DFT results

r2SCAN+D4 run on TeS2 (tellurium disulfide) in P2/c, (001) slab finished: surface energy σ = 0.12 J/m²
r²SCAN run on Al2Sr2SiO7 in P21, (101) slab finished: surface energy σ = 1.21 J/m²
r²SCAN run on Nb15Al3Sn2 in P42/m, (201) surface finished: surface energy σ = 2.21 J/m²
r2SCAN+rVV10 run on BiIn2Sb in Cmmm, (110) slab (remark: perhaps lowered by a distortion) finished: surface energy σ = 0.31 J/m²
r2SCAN+D4 run on Bi3AsTe3 in P21/m, (001) slab finished: surface energy σ = 0.13 J/m²
r²SCAN run on MnLiC in P4/nmm, (001) slab finished: surface energy σ = 0.84 J/m²
r²SCAN run on HfNiSi in Pnma, (210) surface, no spin finished: surface energy σ = 2.18 J/m²
r²SCAN run on Mo13Ti3 in Amm2, (031) slab finished: surface energy σ = 3.20 J/m²
r²SCAN run on cubic MoBaO3, (110) slab finished: surface energy σ = 1.40 J/m²
r²SCAN run on orthorhombic chromium monoboride, (130) slab finished: surface energy σ = 3.23 J/m²
r²SCAN run on FeMn3B2 in Fmm2, (111) slab finished: surface energy σ = 2.39 J/m²
r²SCAN run on ZnPdMn in P4/mmm, (103) slab finished: surface energy σ = 1.41 J/m²
r²SCAN run on WNbAlMgN4 in Pbcm, (001) slab finished: surface energy σ = 2.78 J/m²
PBEsol run on Zr3O in Cmc21, (100) slab finished: surface energy σ = 1.91 J/m²
r²SCAN run on Rb3AuO (rubidium auride oxide) in Pnma, (102) slab finished: surface energy σ = 0.20 J/m²
PBEsol run on Rh5NiCa2B2 in P4/mbm, (211) slab finished: surface energy σ = 1.71 J/m²
r²SCAN run on Be2Sc2C2S in P63/mmc, (10-10) slab finished: surface energy σ = 1.14 J/m²
r²SCAN run on orthorhombic zinc silicon nitride, (010) slab finished: surface energy σ = 2.24 J/m²
r²SCAN run on LiTa3N4 in Pnnm, (011) surface finished: surface energy σ = 2.27 J/m²
r²SCAN run on Ir3ZrRhBi3O14 in C2/m, (110) slab finished: surface energy σ = 1.09 J/m²
r²SCAN run on beta-BBO (BBO), (0001) slab finished: surface energy σ = 0.34 J/m²
r²SCAN run on Fe2W Laves phase, (20-23) slab finished: surface energy σ = 3.06 J/m²
r²SCAN run on La2HfO5 in P21/c, (10-4) surface finished: surface energy σ = 1.25 J/m²
r²SCAN run on CuMnLaGe2 in I-4m2, (116) slab finished: surface energy σ = 1.09 J/m²
r²SCAN run on Ga4Cu3LiS8 in P-4, (111) slab (remark: may be polar) finished: surface energy σ = 0.76 J/m²
r²SCAN run on Mg2ZrB4O10 in Pc, (130) surface finished: surface energy σ = 1.33 J/m²
r²SCAN run on FeNi2Ge3 in Pnma, (120) surface finished: surface energy σ = 1.55 J/m²
r²SCAN run on AuPtHo in P-62m, (11-21) slab, another cut finished: surface energy σ = 1.23 J/m²
r²SCAN run on Co2SiB in P21, (10-2) slab finished: surface energy σ = 2.15 J/m²
r2SCAN+rVV10 run on TlKBr4 in P212121, (112) slab finished: surface energy σ = 0.20 J/m²
r²SCAN run on AuCu5Li6As2OCl2 in P4/mmm, (001) slab finished: surface energy σ = 0.26 J/m²
r²SCAN run on HfAlScMgO6 in R3, (01-15) slab finished: surface energy σ = 1.67 J/m²